DFT (r2SCAN) predicts that FeCo3 [I4/mmm] has a magnetic moment per atom of 2.0 μB/atom.
hybrid DFT (HSE06) gives Ba2Ca(BO3)2 [R-3m] a calculated electronic band gap of 6.0 eV.
DFT (r2SCAN) gives Ba3Al2N4 [C2/c] a G-modulus of 39.5 GPa, a Young's modulus E of 101 GPa, a Poisson's ratio ν of 0.29, a ρ of 5.51 g/cm³, a K of 78.1 GPa and a Ranganathan–Ostoja-Starzewski anisotropy index of 0.81. As measured, Ba3Al2N4 (orthorhombic, Pnna) has a density of 5.457 g/cm³ (single crystal, calculated from lattice parameters).
r2SCAN+rVV10 predicts that Tl3P11 [Cm] has an energy separation between the two highest valence bands of 0.88 eV.